{"formula": "Rb2Pd2S3", "sg": "Fmmm", "xc": "r2SCAN+rVV10", "net magnetization [μ_B/atom]": 0.00}
{"formula": "PrNiSn3", "sg": "Cmmm", "xc": "r²SCAN", "remark": "4f moments left out", "net magnetization [μ_B/atom]": 0.00}
{"formula": "GdPaO4", "sg": "R-3m", "xc": "r²SCAN", "net magnetization [μ_B/atom]": 0.00}
{"formula": "intermetallic Ti₆TaPd₉", "sg": "P4/mmm", "xc": "r²SCAN", "net magnetization [μ_B/atom]": 0.00}
{"formula": "SnSeS", "sg": "Pmn21", "xc": "r²SCAN", "net magnetization [μ_B/atom]": 0.00}
{"formula": "SiAsS", "sg": "P2/m", "xc": "HSE06+D3", "net magnetization [μ_B/atom]": 0.00}
{"formula": "Ti₃Cu₂La₂SrBa₂O₁₅", "sg": "Pc", "xc": "r2SCAN+U", "net magnetization [μ_B/atom]": 0.00}
{"formula": "Ga₂InZnAs₃Te", "sg": "Cmc2₁", "xc": "r2SCAN+rVV10", "net magnetization [μ_B/atom]": 0.00}
{"formula": "GaAg₆Ge₉As₁₂", "sg": "I-4", "xc": "r²SCAN", "net magnetization [μ_B/atom]": 0.00}
{"formula": "sodium copper sulfide NaCuS", "sg": "P6₃/mmc", "xc": "r²SCAN", "net magnetization [μ_B/atom]": 0.00}
{"formula": "YSe₂H", "sg": "Pmn2₁", "xc": "r²SCAN", "net magnetization [μ_B/atom]": 0.00}
{"formula": "potassium molybdenum oxide KMoO₃", "sg": "Cmmm", "xc": "r²SCAN", "remark": "the magnetic order is undecided", "net magnetization [μ_B/atom]": 0.00}
{"formula": "Mg3MnBe2Al3", "sg": "P-62m", "xc": "GGA-PBEsol", "net magnetization [μ_B/atom]": 0.00}
{"formula": "lanthanum zinc antimonide La₄Zn₃Sb₈", "sg": "I-42m", "xc": "r2SCAN+rVV10", "net magnetization [μ_B/atom]": 0.00}
{"formula": "vanadium nickel boride VNiB₃", "sg": "Cmcm", "xc": "GGA-PBEsol", "net magnetization [μ_B/atom]": 0.00}
{"formula": "Sn₃GaAg₇EuTe₄Se₈", "sg": "P1", "xc": "r2SCAN+rVV10", "remark": "the magnetic order is undecided", "net magnetization [μ_B/atom]": 0.29}